Calculated properties

compound & symmetry & case & theory & remark & result \\
\hline
SiHCl3 adsorbate on a Ni/Si-terminated NiSi(010) slab (bulk axes b < a < c) & - & - & rev-vdW-DF2 & this method missed its lab check on binding energies; some starts fell apart, so it may be short-lived & adsorption free energy in the harmonic approximation at 200 °C and 10 Pa 0.26 eV; adsorption free energy in the harmonic approximation at 300 °C and 10 Pa 0.52 eV; adsorption free energy in the harmonic approximation at 400 °C and 10 Pa 0.78 eV \\
diamond cubic Si & Fd-3m & complex formed by a Se substitutional and an Al substitutional, charge 0, spin 1/2, about C3v symmetry, nucleus: Si with 4 Si at 2.35 to 2.36 Å, 5.83 Å from the atom with the most spin, mean of 3 alike & HSE06 hybrid DFT & probably depends on the cell's size & integrated spin magnetization in the atom's Voronoi volume 0.004 electrons; local s-channel spin population (PAW-sphere projection) 0.002 electrons; local p-channel spin population (PAW-sphere projection) 0.001 electrons \\
Ge(111) with every top Ge atom bearing a single H & - & etch step (*Ge)3GeCl + HF(g) → (*Ge)2GeClF + *GeH (HF breaking the Ge-Ge back bond), 1.25 nm² supercell & HSE06-D3(BJ)//r²SCAN+rVV10 & not checked against measurements & E_ads of the reactant prior to reaction (more negative = stronger binding) -0.28 eV; product energy with respect to the separated reactants 0.73 eV \\
one N atom on free-standing graphene with a six-atom hole (one ring) whose 6 rim atoms are replaced by O & - & - & RPBE-D3(0) on r²SCAN+rVV10 geometries & barely checked against measurements & atomic binding energy at the strongest binding site (free-atom reference, exothermic positive) 3.09 eV \\
clean MgO(100) after replacing O with 2 Cl at 2.8 nm⁻² & - & recoil ejection of Mg from the surface, Mg launched straight out along the surface normal, E_recoil = 11.14 eV, 1×Mg-O + 3×Mg-Cl bonds, 0.40 Å under the highest atom, A = 1.41 nm², T = 0 K, one run & r²SCAN molecular dynamics & - & force on Mg at 50.97 fs (positive back toward the surface) 1.53 eV/Å; force on Mg at 64.21 fs (positive back toward the surface) 1.33 eV/Å; force on Mg at 77.35 fs (positive back toward the surface) 0.63 eV/Å; force on Mg at 95.06 fs (positive back toward the surface) 0.29 eV/Å \\
the aqueous cleavage of the Si-N bond of SiF2-NH in the ring SiF2NH(SiH2NH)3 (a cluster model of silicon nitride) by OH⁻ & - & 3 further explicit waters, etchant at 1 mol/L, associative path & PBE0-D3(BJ)/SMD//B3LYP-D4 & this method missed its lab check; the change with temperature is unreliable; ωB97M-V's Si-N barriers are far below those from measured etch rates & log10 of the Eyring rate constant per bond (s⁻¹) at 80 °C and 1 M etchant 4.2 \\
Ta(110) with a terrace F coverage of 0.8 nm⁻² & - & etch step *TaF3 + *F → TaF4(g) (the Ta is an adatom, and takes F from the terrace), 1.23 nm² supercell & r²SCAN+rVV10 & not checked against measurements; its electronic state is in doubt; the open-shell product is less sure & reaction energy with the separated products as the final state 3.65 eV \\
α-cristobalite SiO2(101) with 4.9 single silanols per nm² & - & reaction O-WCl4* + N2H4 → O-WCl3(NHNH2)* + HCl (co-reactant's ligand exchange; following O-H* + WCl5 → O-WCl4* + HCl; the grafted W is bonded to one O and one OH of the surface), 1.63 nm² cell & r²SCAN+rVV10 & the saddle may be that of another motion & transition-state interatomic distance of the W–N bond made in the reaction 2.06 angstrom; transition-state interatomic distance of the H–O bond made in the reaction 0.98 angstrom; transition-state interatomic distance of the H–Cl bond made in the reaction 1.29 angstrom; TS bond length of the N–H bond that is cleaved 1.87 angstrom; TS bond length of the O–H bond that is cleaved 2.67 angstrom; TS bond length of the W–Cl bond that is cleaved 2.73 angstrom \\